{"compound": "MgIrRhAl", "space_group": "F4̄3m, no. 216", "system": "(1 1 0) face, 6.4 Å thick layer", "method": "optB88-vdW", "remark": "doubtful", "N(E) within ~0.2 eV of E_F [states/eV per atom]": 0.681}